Calculated properties

r2SCAN gives GeSi3O8 (P3221) a shear modulus of 39.4 GPa, a Young modulus of 89.9 GPa, a ν of 0.14, a density ρ of 3.07 g/cc, a bulk modulus under hydrostatic loading of 41.0 GPa and a universal anisotropic index of 0.69.
r2SCAN+rVV10 shifted to the HSE06 gap predicts that C12H7Cl3 (trichlorobiphenyl) (Cc) has a direct absorption onset at α = 1 μm⁻¹ of 4.36 eV, a calculated optical absorption onset relative to Eg of 0.33 eV, a direct absorption onset at α = 10 μm⁻¹ of 4.39 eV, a direct optical absorption coefficient α at λ = 589 nm of 0.00 per μm and an ideal solar cell efficiency for a 0.5 μm thick absorber with direct absorption only of 0.0 %.